Calculations on tetragonal ZrRa2O4 (No. 139) with G₀W₀@r²SCAN yield a complexity factor of the holes by G0W0 of 5.2, a hole mass by G0W0, in the lightest direction of 0.91 mₑ, a hole mass by G0W0, in the heaviest direction of 2.11 mₑ, an assured complexity factor of the holes by G0W0 of 1.4 and an assured density-of-states mass of the holes by G0W0 of 1.76 mₑ. Calculations on trigonal AlGeO3 (No. 162) with G₀W₀@r²SCAN yield a complexity factor of the holes by G0W0 of 1.4, a hole mass by G0W0, in the lightest direction of 0.30 mₑ, a hole mass by G0W0, in the heaviest direction of 1.46 mₑ, an assured complexity factor of the holes by G0W0 of 1.4 and an assured density-of-states mass of the holes by G0W0 of 0.78 mₑ. With G₀W₀@r²SCAN, we obtain for Ra2HfO4 (I4/mmm) a complexity factor of the holes by G0W0 of 4.8, a hole mass by G0W0, in the lightest direction of 0.77 mₑ, a hole mass by G0W0, in the heaviest direction of 2.06 mₑ, an assured complexity factor of the holes by G0W0 of 1.4 and an assured density-of-states mass of the holes by G0W0 of 1.42 mₑ.